First-principles data

formula & symmetry & case & method & remark & result \\
\hline
orthorhombic Bi$_2$Li$_4$RbCs & Pmm2, no. 25 & - & r2SCAN meta-GGA & - & heat of formation -0.6 eV/atom \\
monoclinic WTaSe$_3$S & Pm, no. 6 & (001) plane strained biaxially by +0.75% & r2SCAN+D3(BJ) & - & largest Ta–ligand distance in the first coordination shell 2.580 Å; strain component in the direction normal to (001) -0.248 % \\
monoclinic Au$_2$Ge$_2$BiSb & Pm, no. 6 & - & r2SCAN meta-GGA & - & near-Fermi-level density of states (DOS, window half-width ≈ 0.2 eV) 0.429 states/eV per atom \\
monoclinic Cs$_6$H$_4$IBr & C2/m, no. 12 & - & MS-B86bl & doubtful: it includes the strain energy of another functional's geometry & alloy formation enthalpy from the P-3m1 parent compounds Cs$_3$H$_2$Br and Cs$_3$H$_2$I 2.321 meV per atom \\
AcY2Tl3Te6 & C2/m & - & r2SCAN meta-GGA & - & conduction-band effective mass 0.62 mₑ \\
Ba4Ra2As3I3 & P-1 & - & r2SCAN+SOC & doubtful: it includes the strain energy of another functional's geometry & alloy formation enthalpy from the R-3m parent compounds Ra$_2$AsI and Ba$_2$AsI 2.507 meV per atom \\
rhombohedral PbPdF$_6$ & R-3, no. 148 & - & HSE12s+SOC & doubtful: it relaxed to a cell whose proportions differ from the given one's by over 8% & elastic Debye temperature θ$_D$ 168.2 K \\
MnFe2Ni & R-3m & - & HSE03 & - & calculated band-gap energy 0.0 eV \\